Task: estimate the RPBE result for cubic titanium nitride in Fm-3m, no. 225 (uniaxial tension along [111] superimposed on a constant hydrostatic pressure of 8 GPa, other stress components relaxed, stress and strain relative to the hydrostatic state) (remark: past the first instability in r2SCAN).
Answer: true tensile stress σ at ε = 17.5% 65.1 GPa

Task: estimate the RPBE result for As-for-Si substitution at the commensurate tetragonal MoSi2(110)/bcc Ta(110) interface (1.06 nm² of interface per solute atom, supercell with 3:7 surface cells, rotation angle 24.7°, in-plane strains in Ta of 1.4% and -3.1%) (remark: the same calculation in r2SCAN missed its lab check; an idealized interface, with no sites tried inside the Ta; the conductor would break within itself first).
Answer: solute-induced change in the work of separation per solute atom in the Rice-Wang model, solute on the MoSi2 side after fracture (negative = embrittling) -0.55 eV

Task: estimate the HSE result for Rh_i in monoclinic hafnium oxide in P2_1/c, no. 14 (charge +2, spin 1/2, about Ci symmetry, nucleus: O with 3 Hf at 2.04 to 2.12 Å, 4.99 Å from the atom with the most spin, mean of 2 alike).
Answer: smallest-magnitude principal value of the ¹⁷O hyperfine tensor -0.33 MHz, ¹⁷O principal hyperfine coupling constant (middle by magnitude) -0.35 MHz, largest-magnitude principal value of the ¹⁷O hyperfine tensor -2.11 MHz and core-polarisation term of the isotropic ¹⁷O HFCC 0.38 MHz

Task: estimate the HSE06-D3(BJ)//r²SCAN+rVV10 result for the reaction O-SbBr2* + H2O → O-SbBr(OH)* + HBr (co-reactant's ligand exchange; following O-H* + SbBr3 → O-SbBr2* + HBr; the grafted Sb is bonded to one O of the surface) on low-cristobalite SiO2(101) with 4.9 single silanol groups per square nanometre (1.63 nm² supercell) (remark: not checked against measurements).
Answer: adsorption energy before reaction (negative if bound) -0.70 eV, ΔE_rxn from the separated reactants to the separated products 0.62 eV, reaction energy ΔE, separated reactants → adsorbed products (before desorption) 0.25 eV and desorption energy of the gaseous product 0.38 eV